Calculated properties

We ran GFN1-xTB (tight binding) on CdPb₅Se₃Te₃ (P3m1, no. 156) and found that its stiffness matrix element C44 is 36.99 GPa, its VRH Poisson's ratio is 0.350, its polycrystalline P-wave velocity is 3.498 km/s, its transverse elastic wave velocity in the polycrystal is 1.679 km/s and its elastic-constant Debye temperature TD is 185.3 K.

When Hf5FeAg4 (P4/mmm) is calculated with MACE-MPA-0 (machine-learned potential), the stiffness matrix element C44 is 49.86 GPa, the VRH Poisson's ratio is 0.353, the polycrystalline P-wave velocity is 3.658 km/s, the transverse elastic wave velocity in the polycrystal is 1.741 km/s and the elastic-constant Debye temperature TD is 219.1 K.

When SmNiSi (I41md) is calculated with MACE-MPA-0 (machine-learned potential), the stiffness matrix element C44 is 33.33 GPa, the VRH Poisson's ratio is 0.339, the polycrystalline P-wave velocity is 4.509 km/s, the transverse elastic wave velocity in the polycrystal is 2.224 km/s and the elastic-constant Debye temperature TD is 277.9 K.

When Pt₅Cr (P4/mmm, no. 123) is calculated with MACE-MPA-0 (machine-learned potential), the stiffness matrix element C44 is 74.60 GPa, the VRH Poisson's ratio is 0.363, the polycrystalline P-wave velocity is 4.169 km/s, the transverse elastic wave velocity in the polycrystal is 1.933 km/s and the elastic-constant Debye temperature TD is 262.0 K.

When TaMoFe4 (P-3m1) is calculated with EAM (force field), the stiffness matrix element C44 is 77.95 GPa, the VRH Poisson's ratio is 0.321, the polycrystalline P-wave velocity is 5.615 km/s, the transverse elastic wave velocity in the polycrystal is 2.883 km/s and the elastic-constant Debye temperature TD is 408.0 K.

When ZnMn2TiO6 (R3) is calculated with PET-OMat-S (machine-learned potential), the stiffness matrix element C44 is 43.51 GPa, the VRH Poisson's ratio is 0.306, the polycrystalline P-wave velocity is 6.718 km/s, the transverse elastic wave velocity in the polycrystal is 3.552 km/s and the elastic-constant Debye temperature TD is 535.1 K.

We ran PET-MAD-S 1.6 (machine-learned potential) on AgLaF₄ (P4/mmm, no. 123) and found that its stiffness matrix element C44 is 15.19 GPa, its VRH Poisson's ratio is 0.349, its polycrystalline P-wave velocity is 4.291 km/s, its transverse elastic wave velocity in the polycrystal is 2.068 km/s and its elastic-constant Debye temperature TD is 275.7 K.

When GaGeSb (P-3m1) is calculated with PET-MAD-S 1.6 (machine-learned potential), the stiffness matrix element C44 is 24.15 GPa, the VRH Poisson's ratio is 0.279, the hardness (Vickers, empirical estimate) is 4.086 GPa, the polycrystalline P-wave velocity is 4.051 km/s, the transverse elastic wave velocity in the polycrystal is 2.243 km/s and the elastic-constant Debye temperature TD is 247.4 K.